With DFT (PBE), we obtain for the (11-20) surface of CuPt-ordered InAlP2 (R3m) (10.1 Å film) an ionisation energy of 5.4 eV.
With DFT (PBE), we obtain for GaB$_{5}$Sb$_{2}$As$_{4}$ (Cm) a directional harmonic mean hole mass ⟨1/m$_{h}$*⟩⁻¹ of 0.241 m_e and a ΔE$_{mix}$ vs. Cm GaB$_{5}$As$_{6}$ and Cm GaB$_{5}$Sb$_{6}$ of 42.69 meV per atom.